Simulation summary

Within r²SCAN+rVV10, monoclinic Ge₂Bi₂Te₃Se₃ in Cm, no. 8 (remark: doubtful: it includes the strain energy of another functional's geometry) is found to have a ΔE_mix vs. P3̄1m GeBiTe₃ and P3̄1m GeBiSe₃ of 8.276 meV per atom.